Computed values

When Mn4CoZnN2 (P-6m2) is calculated with r2SCAN meta-GGA (remark: metallic, and in good metals electrons carry most of the heat), the bulk modulus divided by modulus of rigidity is 1.41, the compressional wave velocity is 5.97 km/s, the transverse speed of sound is 3.61 km/s, the mean sound velocity vm is 3.99 km/s, the TD is 530 K and the κ_min is 1.5 W m⁻¹ K⁻¹.

When ZnC₄N₂H₄I₂ (P2₁/m) is calculated with r2SCAN+rVV10, the bulk modulus divided by modulus of rigidity is 2.28, the compressional wave velocity is 2.47 km/s, the transverse speed of sound is 1.30 km/s, the mean sound velocity vm is 1.45 km/s, the TD is 170 K and the κ_min is 0.44 W m⁻¹ K⁻¹.

When BaAg2Hg2O4 (P4/nbm) is calculated with r2SCAN meta-GGA, the bulk modulus divided by modulus of rigidity is 2.85, the compressional wave velocity is 3.21 km/s, the transverse speed of sound is 1.57 km/s, the mean sound velocity vm is 1.76 km/s, the TD is 199 K and the κ_min is 0.51 W m⁻¹ K⁻¹.

When Mn2NiN (P63/mmc) is calculated with r2SCAN meta-GGA (remark: metallic, and in good metals electrons carry most of the heat), the bulk modulus divided by modulus of rigidity is 1.74, the compressional wave velocity is 6.21 km/s, the transverse speed of sound is 3.54 km/s, the mean sound velocity vm is 3.93 km/s, the TD is 530 K and the κ_min is 1.5 W m⁻¹ K⁻¹.